DFT results

monoclinic Al₈Mo₃ (C2/m, #12), Al monovacancy, β = 101°; GGA-PBEsol (remark: the same calculation in r2SCAN missed its lab check on diffusion in compounds; the path runs obliquely to this direction); activation energy for migration along [001] 1.03 eV; c-axis diffusion activation energy Q, E_f + Em, stoichiometric composition at 300 °C 3.14 eV
low-density amorphous structure of InGaZnO₄ at 5.53 grams per cubic centimetre, O atom (bonded to 1 Ga and 3 Zn at 1.93 to 2.01 Å), melt-quench model no. 5, without defects; r²SCAN (remark: such values missed their lab check; a learned potential made the glass); ¹⁷O NMR quadrupolar coupling parameter C_Q 2.22 MHz; asymmetry parameter of the nuclear quadrupole interaction 0.39
adsorbed cyclo-CH₂CH₂CH₂CH₂CH₂CH on the (101̄1) surface of ruthenium; rev-vdW-DF2; adsorbate net charge from Bader charge analysis -0.23 e; work function change upon adsorption at one adsorbate per 0.93 nm² -1.03 eV; highest adsorbate normal-mode frequency (harmonic approximation) 2967 cm⁻¹
amorphous mixed oxide of indium, gallium and zinc in the atomic proportions 1:3:6, Zn atom (bonded to 4 O; to 5 O without the defect; 2.39 Å from the defect) at an O vacancy (charge +2; the missing O was bonded to 1 Ga and 3 Zn; nearest metals Zn at 2.1 Å, Zn at 2.4 Å, Ga at 2.5 Å, Ga at 2.9 Å and Zn at 3.2 Å); LAK on r2SCAN geometries (remark: such values missed their lab check; a learned potential made the glass; the structure isn't a minimum in HSE06; includes a lasting rearrangement of the glass); ⁶⁷Zn NQCC (C_Q) 10.2 MHz
hexagonal boron nitride, interstitial Al atom; r2SCAN+rVV10 with HSE06 band edges (remark: a lower state may be missing; an unsure finite-size correction; the host's gap may be too narrow); transition level ε(3+/+) measured from the VBM 1.63 eV; transition level ε(3+/+) measured down from the CBM 3.88 eV
O vacancy near the a-HfO₂/monolayer-WSe₂ interface, 4.2 Å deep in the a-HfO₂ layer measured from interface 2, bonded to 3 Hf; HSE06+D3(BJ) (remark: one site in one model; one charge is only metastable; a nearby site is lower; a lower state of another sort isn't counted; a lower structure may be missing; this method missed its lab check); defect level (+2/+1) above the valence band edge of monolayer WSe₂ 2.06 eV; transition level below conduction band of monolayer WSe2 (+2/+1) -0.31 eV; Fermi level above the amorphous HfO₂ VBM at which charge states +2 and +1 have equal formation energy 4.36 eV; trap level (+2/+1) below EC of a-HfO₂ 1.19 eV
diamond cubic Si (Fd-3m), Ta on Si's site, in its lowest form at each charge; HSE; acceptor ionization energy (0/-) 0.78 eV; pressure coefficient of ε(0/-1) − EV -4 meV/GPa; pressure coefficient of EC − ε(0/-1) -14 meV/GPa [experiment: Si (Fd-3m): defect level below the conduction band 0.22 eV (for Ta, acceptor)]
P on In's site near the interface of HfO2 on In-terminated InP(001), 3.6 Å into the InP from interface 1, the upper cation-terminated (001) face of InP against HfO2, at a site bonded to 4 P, Fermi level at the VBM of InP, against black P and tetragonal In; HISS (remark: one site in one model; a hybrid's energy for a metal is a doubtful reference; not checked against measurements); formation energy (q = 0) 2.84 eV
alpha-quartz GeO2 (P3121), B on Ge's site, charge +1, spin 1, about C1 symmetry, nucleus: O with 1 B at 1.56 Å and 1 Ge at 1.90 Å, with the most spin; r2SCAN on HSE06 geometries (remark: a lower, rearranged state exists; in a test radical the isotropic part was over 25% off the all-electron value); Fermi contact hyperfine coupling a_iso of ¹⁷O -47.2 MHz; ¹⁷O anisotropic HFCC A_aniso (A∥ = A_iso + 2A_aniso) -57.2 MHz
unsupported (100) nanosheet comprising 6 cationic layers of antipolar Pbca-ZrO₂, indexed in a 10.1 × 5.3 × 5.1 Å basis, double-sided NH₃ adsorption, 1 per side per 27 Å² cell; r2SCAN+rVV10 (remark: not checked against measurements); E_surf (mean of both faces, relative to the crystal and free NH3 at 0 K) 1.17 J m-2; energy with respect to the bulk monoclinic (P21/c) phase and isolated NH₃ at 0 K 345.9 meV per cation; E_rel of the parent crystal (reference: bulk monoclinic P21/c) 21.0 meV per cation; ΔE_ads per NH₃ vs. the bare slab (exothermic if negative) -1.588 eV
gaseous Fe(OAc)2⁺, cation of: bis(acetato)iron; ωB97M-V//ωB97X-D3(BJ); ground-state multiplicity 6
gaseous NH2Br, name: bromoamine; ωB97X-D3(BJ); mode 1 harmonic frequency (6 modes sorted low to high) 644 cm⁻¹; mode 2 harmonic frequency (6 modes sorted low to high) 1015 cm⁻¹; mode 3 harmonic frequency (6 modes sorted low to high) 1148 cm⁻¹; mode 4 harmonic frequency (6 modes sorted low to high) 1604 cm⁻¹; mode 5 harmonic frequency (6 modes sorted low to high) 3507 cm⁻¹; mode 6 harmonic frequency (6 modes sorted low to high) 3599 cm⁻¹
surface-chlorinated monoclinic HfO₂(1̄11) (Cl coverage: 9.2 atoms/nm²), reaction Hf(C2H5)2* + Cl* + C2H6(g) → Hf(C2H5)3* + HCl(g) at a top Hf atom (originally bonded to 4 O and 3 Cl), 1.31 nm² supercell; HSE06-D3(BJ)//r2SCAN+rVV10 (remark: not checked against measurements; includes the strain of a crowded layer; may include a rearrangement of the surface); reaction energy for uptake of the ligand 2.68 eV
reactant complex of the gas-phase reaction Si(CH3)3(N(CH3)2) + Si(O)(OSiH3)2 → Si(CH3)3(OSi(OSiH3)2(N(CH3)2)), singlet; second reactant: a molecular model of a silanone, which is an Si=O; surface modeled: silica; PW6B95-D3(BJ)//ωB97X-D3(BJ) (remark: not checked against measurements); H(298 K) − ΣH(free reactants, 298 K) -176.1 kJ/mol
Si-N bond breaking by 2 HF (aqueous, Si3N4 cluster model Si(NH₂)₃-NHSiH₃), extra explicit H2O: 3, etchant: 1 mol/L, preassociated, mechanism: associative; LC-ωPBE-D3(BJ)/SMD//B3LYP-D4 (remark: this method missed its lab check; in ωB97M-V/SMD it lies below a neighboring minimum, so is no barrier from that side); G_rel of the 4th TS (H transfer, 25 °C, zero at separated reactants) -66.3 kJ/mol
β-Si₃N₄(0001) with NH₂ and NH coverages of 6.0 and 6.0 nm⁻², band of the twist of NH2 bonded to two Si (mixed with the Mo-N stretch of N bonded to Mo and Si; Si-N stretch of N bonded to Mo and Si; the lower in wavenumber of 2 such; one mode per cell) at the reacting site after the step N-MoF5* + NH3 → N-MoF4(NH2)* + HF (earlier: MoF6 binds at N-H and loses F as HF; one surface proton had also moved), 1.5 nm² surface cell; r2SCAN+rVV10 (remark: not checked against measurements; the product may have lower forms); IR band intensity per simulation cell (electric field along the surface normal) 150 km/mol
ScCp adsorbed on Al/Sc-terminated Al3Sc(111); RPBE//rev-vdW-DF2 (remark: the same calculation in rev-vdW-DF2 missed its lab check); formation energy w.r.t. Sc(s) + CH₄(g) + H₂(g) 4.68 eV
hexagonal GaN (gallium nitride) (P6₃mc, #186), Al substituting for Ga at an undissociated basal screw dislocation, Burgers vector 1/3⟨11-20⟩, line along ⟨11-20⟩, core structure: shuffle set, in the middle of a six-membered ring, one defect per 12.7 Å of line; dielectric-dependent r2SCAN hybrid on r2SCAN geometries (remark: the same calculation in r2SCAN missed its lab check in Si; only the best place tried, as it's hardly bound or is repelled); Eb to the dislocation (q = 0, Eb > 0 attractive) -0.01 eV
gas-phase dissociative electron attachment e⁻ + Bi(OtBu) → Bi + OtBu⁻; CCSD(T)//ωB97X-D3(BJ) (remark: not checked against measurements); thermochemical reaction threshold ΔE(0 K) 0.38 eV
gas-phase dissociation SbEtCl2⁺ → SbEtCl + Cl⁺; ωB97M-V//ωB97X-D3(BJ) (remark: not checked against measurements); dissociation energy D_0 7.40 eV
atomic N adsorbed on bare RuO2(110), coverage 0.85 per nm²; r2SCAN+rVV10 (remark: the slab's magnetism is unchecked; the slab's magnetism is probably much exaggerated; at best metastable, as a reacted form is lower in r2SCAN+rVV10); Q_Bader(adsorbate), net -0.37 e; Δφ upon adsorption 0.17 eV; absolute value of the Hirshfeld magnetic moment on the adsorbate 0.00 μB
Er-substituted m-phase HfO₂ (P21/c) with an Er cation fraction of 6.25% and a compensating O-vacancy fraction of 1.56%, 0 GPa, Hf₃₀Er₂O₆₃ quasirandom supercell, single configuration; r2SCAN+rVV10 (remark: not checked against measurements); energy relative to the polar orthorhombic Pca2_1 phase -35.0 meV per formula unit
CpH adsorbed on Si-terminated Mo3Si(110); rev-vdW-DF2 (remark: this method missed its lab check on binding energies); Gibbs free energy change on adsorption (harmonic) at 200 °C and 10 Pa 0.07 eV; Gibbs free energy change on adsorption (harmonic) at 300 °C and 10 Pa 0.36 eV; Gibbs free energy change on adsorption (harmonic) at 400 °C and 10 Pa 0.65 eV
cubic aluminum phosphide, Ga-on-Al substitution, neutral charge state, defect density 1×10²⁰ cm⁻³; HSE06 (partly with r2SCAN force constants) + T-matrix and Boltzmann transport (remark: the same calculation in r2SCAN missed its lab check); average phonon-defect scattering rate at 1 THz due to force-constant changes only 0.00081 ns⁻¹; average phonon-defect scattering rate at 1.5 THz due to force-constant changes only 0.0048 ns⁻¹; average phonon-defect scattering rate at 2 THz due to force-constant changes only 0.018 ns⁻¹; average phonon-defect scattering rate at 3 THz due to force-constant changes only 0.14 ns⁻¹; average phonon-defect scattering rate at 4 THz due to force-constant changes only 0.83 ns⁻¹; average phonon-defect scattering rate at 6 THz due to force-constant changes only 0.58 ns⁻¹